Formula, Space group, Functional, Heat of formation [eV per atom]
Mg₆GeZnSe₈, C2/m, LDA, -0.97